Si2H6 adsorbed on fluorinated wurtzite ZnO(10-10), with 11.9 F per nm², coverage 0.75 per nm², intact | r2SCAN+rVV10 (remark: the surface is metastable, as it has a lower form; at best metastable, as a reacted form is lower in r2SCAN+rVV10) | adsorption-induced change in vacuum level, ΔE_vac -0.35 eV
Si (elemental silicon), substitutional C next to a single vacancy, charge +1, C3v symmetry, local vibrational mode: the only one, 2-fold degenerate | RPBE at r2SCAN's lattice | harmonic frequency calculated in the 64-atom host supercell with one k-point 709 cm⁻¹